Computed values

According to r2SCAN+rVV10, a free-standing (011) slab of monoclinic (P21/c) Hf$_{0.5}$Zr$_{0.5}$O$_2$ with 8 cation layers (alternating planes of hafnium and zirconium, 2 by 1 cell, pristine surfaces) (remark: not checked against measurements) has a mean cation Bader charge in cation layer 1 (counted from the surface, mean of both faces) of 2.59 e, a mean cation Bader charge in cation layer 2 (counted from the surface, mean of both faces) of 2.65 e, a mean cation Bader charge in cation layer 3 (counted from the surface, mean of both faces) of 2.66 e and a mean cation Bader charge in cation layer 4 (counted from the surface, mean of both faces) of 2.66 e.
According to ωB97M-V//ωB97X-D3(BJ), the reactant complex of the gas-phase reaction MoOF4 + cyclo[CH2SiH2CH2SiH2] → MoO(CH2SiH2CH2SiH2F)F3 (singlet; second reactant: a molecular model of a carbosilane ring of two Si; surface modeled: a low-k organosilicate) (remark: not checked against measurements) has an enthalpy at 298 K relative to the separated reactants of -25.4 kJ/mol.
According to r2SCAN-D4/SMD//B3LYP-D4, the aqueous cleavage of the Si-H bond of SiH(SiH3)2-H (a cluster model of silicon) by HF2⁻ (no further explicit waters, etchant at 1 mol/L, associative path) (remark: this method missed its lab check; with so few waters the separated reactants lie too high, so the etchant seems too reactive) has a Gibbs energy of the reactant complex relative to the separated reactants (25 °C) of 23.0 kJ/mol, a Gibbs energy of the first transition state relative to the separated reactants (Si-F forms, 25 °C) of 78.9 kJ/mol, a Gibbs energy of the intermediate relative to the separated reactants (adduct, 25 °C) of 44.2 kJ/mol, a Gibbs energy of the second transition state relative to the separated reactants (Si-H breaks and H transfer, 25 °C) of 54.6 kJ/mol and a Gibbs energy of the product complex relative to the separated reactants (25 °C) of -55.3 kJ/mol.
At the HSE06 on r2SCAN geometries level, a Ga atom (bonded to 5 O; 3.28 Å from the defect) at an O vacancy (charge +2; the missing O was bonded to 2 In and 1 Ga; nearest metals In at 2.1 Å, In at 2.7 Å, Ga at 3.0 Å, Ga at 3.1 Å and Ga at 3.2 Å) in amorphous indium gallium oxide with an atomic In:Ga ratio of 1:1 (remark: such values missed their lab check; a learned potential made the glass; includes a lasting rearrangement of the glass) shows a quadrupole coupling C_Q of ⁷¹Ga of -9.1 MHz.
At the B2GP-PLYP-D3(BJ)//ωB97X-D3(BJ) level, the reaction Sb(CF$_3$)$_3$(g) + e⁻ → Sb(CF$_3$)$_2$(g) + CF$_3$⁺(g) + 2e⁻ (remark: not checked against measurements) shows a thermochemical threshold energy at 0 K of 11.31 eV.
At the r²SCAN level, the antipolar Pbca phase of ZrO$_2$ with 6.25% of the cations replaced by La, another 3.12% by Si and 1.56% of the O atoms removed for charge compensation (no applied stress, one SQS realization with cell contents Zr$_{29}$La$_2$SiO$_{63}$) (remark: not checked against measurements) shows a computed band gap (counting any defect levels) of 4.12 eV.
According to BEEF-vdW + harmonic transition-state theory on rescaled rev-vdW-DF2 geometries and vibrations, near-surface outward diffusion of atomic H in the Al-terminated RuAl(100) slab (the most weakly bound atom of an adsorbed layer of 9.8 H atoms/nm² (7 per cell), with the others left on the surface, from its most stable site up to 2.15 Å deep to that on the surface, no tunneling) (remark: not checked against measurements) has a log10 of the rate constant in s⁻¹ (200 °C) of 11.3, a log10 of the rate constant in s⁻¹ (300 °C) of 11.7 and a log10 of the rate constant in s⁻¹ (400 °C) of 11.9.
According to harmonic transition-state theory on RPBE//rev-vdW-DF2, the reaction Zn(C2H5)2* + IrF6* → Zn(C2H5)2F* + IrF5* on Ir(111) (remark: the path may rise further; only an estimate, as no saddle converged; a reactant or product has no intact minimum) has a log10 of the forward rate constant in s⁻¹ (200 °C, per site at unit coverages) of 2.2, a log10 of the forward rate constant in s⁻¹ (300 °C, per site at unit coverages) of 4.0 and a log10 of the forward rate constant in s⁻¹ (400 °C, per site at unit coverages) of 5.3.
According to r2SCAN-D4/SMD//B3LYP-D4, the aqueous cleavage of the Ge-Ge bond of Ge(GeH3)(OH)2-GeH3 (a cluster model of germanium) by HF2⁻ with NH4⁺ (3 further explicit waters, etchant at 1 mol/L, its parts already together, an alternative to the lowest path found, associative path) (remark: this method missed its lab check; ωB97M-V's barriers for Ge and SiGe are far above those from measured etch rates) has a Gibbs energy barrier at 25 °C (largest rise from the reactants or any minimum reached first) of 115.7 kJ/mol.
According to r2SCAN+rVV10, charge-compensated Gd/Ti co-doped polar orthorhombic ZrO$_2$ (Pca2_1) with Gd on 12.5% and Ti on 6.25% of cation sites and vacancies on 3.12% of O sites (zero stress, single Zr$_{26}$Gd$_4$Ti$_2$O$_{62}$ SQS, homogeneous polarization switching via Pbcm, O ions crossing the cation planes) (remark: the polar phase is strongly distorted; 4f levels left out) has a volume per cation site (at the transition state) of 34.27 Å³ and a computed band gap (at the transition state) of 3.40 eV.
According to optB88-vdW//rev-vdW-DF2, CH3C(C)CHC(CH3)CH2O adsorbed on Ru(0001) (remark: the same calculation in rev-vdW-DF2 missed its lab check) has a formation energy (against CH4(g), H2O(g) and H2(g)) of 4.82 eV.
At the r2SCAN+rVV10 level, the etch step (*O)SiF3 + COF2(g) → *OCOF + SiF4(g) (COF2 breaking the last Si-O back bond; once the site has reacted with 2 HF) on a-SiO$_2$ (4.1 OH/nm²) (four-coordinate Si site, Si-F = 1.56/1.57/1.57 Å and Si-O = 1.60 Å in the initial state, 1.60 Å bond dissociates, 1.45 nm² periodic cell) (remark: this method missed its lab check on barriers; one patch of a glass that a learned potential made; one site of one small amorphous model; the surface is metastable, as it has a lower form) shows an activation barrier (from the adsorbed state) of 1.72 eV, a transition-state energy (relative to the separated reactants) of 1.23 eV, a reverse barrier (from the adsorbed products) of 1.74 eV and an overall barrier (largest rise from any state to a later one, desorption included) of 1.72 eV.
According to PBEsol (partly with r2SCAN force constants) + T-matrix and Boltzmann transport, a F-on-O substitution in zinc(II) oxide (ZnO) (defects of charge +1 at 1 × 10²⁰ cm⁻³, no scattering by free electrons or holes) (remark: the same calculation in r2SCAN missed its lab check on dopants that give free carriers; the defect's scattering is probably a little low) has a mean phonon-defect scattering rate from the force-constant change alone (1.5 THz) of 0.63 ns⁻¹, a mean phonon-defect scattering rate from the force-constant change alone (2 THz) of 3.8 ns⁻¹, a mean phonon-defect scattering rate from the force-constant change alone (3 THz) of 31 ns⁻¹ and a mean phonon-defect scattering rate from the force-constant change alone (4 THz) of 23 ns⁻¹.
At the ωB97M-V//PBE0-D3(BJ) level, the gas-phase reaction ZrCp(OiPr)3 → ZrCpH(OiPr)2 + Me2CO (remark: not checked against measurements) shows a reaction enthalpy at 298 K of 201.9 kJ/mol, a Gibbs energy of reaction at 298 K and 1 bar of 151 kJ/mol, a Gibbs energy of reaction at 500 K and 1 bar of 115 kJ/mol and a Gibbs energy of reaction at 700 K and 1 bar of 79 kJ/mol.
At the GGA-PBEsol level, the band of the antisymmetric Si-H stretch of SiH3 bonded to Si (one mode per cell) at the reacting site after the step Si2H6(g) → Si2H5* + H* (at an adatom and the nearest rest atom (bare Si and bare Si)) on clean Si(111)-2×2 with adatoms (simulation cell of 1.5 nm²) (remark: not checked against measurements; the product may have lower forms) shows an infrared intensity (per cell, field normal to the surface) of 48 km/mol.
At the one-shot HSE06 on r2SCAN+rVV10 orbitals and geometries level, a slab model of the tetragonal HfO$_2$ (112) surface (P42/nmc, free-standing, 12 cation layers) (pristine surface, fixed symmetry, indexed using lattice parameters 3.6, 3.6 and 5.2 Å) (remark: not checked against measurements; keeps its phase only while its symmetry is held) shows a surface energy (mean of both faces) of 1.70 J/m2 and an energy relative to the bulk monoclinic (P21/c) phase of 476.4 meV per cation.
At the ωB97M-V//ωB97X-D3(BJ) level, the gas-phase dissociation GaCl(OH2) → GaCl + H2O (remark: not checked against measurements) shows a bond dissociation energy at 0 K of 0.30 eV.
At the DFT-LDA level, wurtzite ZnO with Li on 8.33% of the cation sites and Sc on 8.33% of the cation sites (stress-free, one quasi-random Zn40Li4Sc4O48 cell, single domain) (remark: not checked against measurements) shows an elastic constant C11 of 198 GPa, an elastic constant C12 of 124 GPa, an elastic constant C13 of 104 GPa, an elastic constant C33 of 167 GPa and an elastic constant C44 of 37 GPa.
According to r2SCAN-D4//ωB97X-D3(BJ), Co(SiH$_3$)(CO)$_3$ → Co(CO)$_3$ + SiH$_3$ (gas phase) (remark: not checked against measurements; the double hybrid and the other functionals disagree) has a bond dissociation energy at 0 K of 2.31 eV.
According to DFT-LDA, AlN (wurtzite), B content 16.7% of cation sites (cell and ions relaxed to zero stress, one Al$_{40}$B$_8$N$_{48}$ SQS cell, single ferroelectric domain) (remark: not checked against measurements) has a piezoelectric constant e33 of 1.45 C/m², a piezoelectric constant e31 of -0.58 C/m², a piezoelectric constant e15 of -0.24 C/m² and a piezoelectric constant e31,f of a clamped film of -1.03 C/m².
According to HSE06-D3(BJ)//r2SCAN+rVV10, the reaction Al(Me2amd)3* → Al vacancy + Al(Me2amd)3(g) (Me2amd = N,N'-dimethylacetamidinate) at a top Al atom (originally bonded to 5 F) on a-AlF$_3$ (cell area 1.39 nm²) (remark: not checked against measurements; a state may be metastable; one site of one small amorphous model) has a desorption energy of the etch product of 3.57 eV.
At the HSE06 ΔSCF on r2SCAN geometries level, an O atom (neighbours In at 2.09 Å (which has 6 O), In at 2.09 Å (5 O), In at 2.23 Å (5 O); 3.59 Å from the defect) at an O vacancy (charge +2; the missing O was bonded to 3 In; nearest metals In at 2.5 Å, In at 2.9 Å, In at 3.2 Å, In at 3.6 Å and In at 3.8 Å) in amorphous In2O3 (remark: not checked against measurements; a learned potential made the glass; includes a lasting rearrangement of the glass; without the cell's charged background, about 0.2 eV higher per unit of positive charge) shows a core-level O 1s binding-energy shift (relative to its element's mean in the defect-free film) of -0.34 eV.
At the GGA-PBEsol level, a 3-atom rhodium cluster supported on β-Si$_3$N$_4$(10$\bar{1}$0) bearing 4.5 NH$_2$ and 4.5 NH per square nanometre (lowest-energy structure found, unreacted with the surface) (remark: the same calculation in r2SCAN+rVV10 missed its lab check; may include a change of the surface itself; the flat form isn't level) shows an energy per atom relative to the bulk metal of 2.94 eV and a binding energy per atom against free atoms (positive if bound) of 3.73 eV.
According to GGA-PBEsol, Ga-doped rutile TiO$_2$ with 2 Ga replacing Ti and 1 O vacancy per 8 formula units (lowest-energy arrangement considered, 0% biaxial epitaxial strain, (001) film, SG P1) (remark: not checked against measurements) has a strain energy relative to the stress-free cell of 0.0 meV per formula unit and a mean in-plane stress (positive if tensile) of 0.0 GPa.
At the PBE0-D3(BJ) level, gaseous SiF4(OMe2) shows a dipole moment of 2.59 D, a HOMO energy of -8.05 eV, a computed HOMO-LUMO gap of 7.74 eV, a zero-point energy of 246.8 kJ/mol, a standard entropy at 298 K of 423 J/(mol K) and a harmonic wavenumber of the strongest infrared band of 956 cm-1.
According to r2SCAN+rVV10, a self-supporting (112)-cut sheet of tetragonal anatase (I41/amd) TiO$_2$ made up of 6 layers of cations (uncovered surfaces) (remark: not checked against measurements) has an effective coordination number in cation layer 1 (counted from the surface, mean of both faces) of 4.2, an effective coordination number in cation layer 2 (counted from the surface, mean of both faces) of 5.9 and an effective coordination number in cation layer 3 (counted from the surface, mean of both faces) of 5.9.
At the r²SCAN level, interstitial O$_2$ in a-InGaZnO$_4$ (site bordering a void, geometry at charge 0: spin-triplet O$_2$, one O without metal bonds, the other with d(O–Zn) = 2.25 Å) (remark: a learned potential made the glass; not checked against measurements, and a related check on crystals missed; one site in one model) shows an effective correlation energy U of 0.37 eV.
At the HSE06 on r2SCAN+rVV10 geometries level, HfO$_2$ with the monoclinic P21/c structure, Gd acceptors on 6.25% of the cation sublattice, O-site vacancies (1.56%) providing charge compensation (polar-phase (111) in-plane lattice, ε$_∥$ = -2%, this phase in its lowest-energy epitaxial orientation, single quasirandom Hf$_{30}$Gd$_2$O$_{63}$ supercell) (remark: not checked against measurements; the monoclinic phase is strongly distorted; 4f levels left out) shows a computed band gap (counting any defect levels) of 5.61 eV.
According to transition-state theory on r2SCAN+rVV10 (no better than guessing on published processes), the initial uptake of dichlorobis(cyclopentadienyl)hafnium after the inhibitor (dimethylamino)trimethylsilane (100 Pa; a layer with a one-molecule gap in each cell wherever it stays) on bare Ru(0001) versus amorphous HfO2 with 6.7 OH per nm² (precursor at 10 Pa) (remark: this method missed its lab check on sticking probabilities; first steps on ideal surfaces, not a film's selectivity; one patch of a glass that a learned potential made; this approach missed its lab check on selectivity; uptake on HfO2 is rough; uptake on Ru(0001) is rough) has a log10 of the uptake rate on Ru(0001) over that on HfO2 (150 °C) of 9.4 and a log10 of the uptake rate on Ru(0001) over that on HfO2 (250 °C) of 8.3.
According to r2SCAN + T-matrix and Boltzmann transport, Sn on P's site in zinc-blende AlP (F-43m) (charge -1, no free-carrier scattering, 1e20 defects/cm³) (remark: this method missed its lab check on dopants that give free carriers; the defect's scattering is probably a little low) has a lattice thermal conductivity at 200 K of 58.4 W/(m K), a lattice thermal conductivity at 400 K of 34.5 W/(m K) and a lattice thermal conductivity at 600 K of 24.9 W/(m K).
According to harmonic transition-state theory on RPBE//rev-vdW-DF2, the surface step CH$_2$C(O)CHC(CH$_2$)O* + O* → CH$_2$C(O)CHC(CH)O* + OH* on the (111) face of molybdenum has a log10 of the forward rate constant in s⁻¹ (200 °C, per site at unit coverages) of 1.0, a log10 of the forward rate constant in s⁻¹ (300 °C, per site at unit coverages) of 3.1, a log10 of the forward rate constant in s⁻¹ (400 °C, per site at unit coverages) of 4.6 and a log10 of the backward rate constant in s⁻¹ (300 °C, per site at unit coverages) of 6.6.
According to B2GP-PLYP-D3(BJ)//ωB97X-D3(BJ), the MoBr$_3$ + Br channel of gas-phase MoBr$_4$ dissociation (remark: not checked against measurements) has a bond dissociation energy at 0 K of 3.06 eV.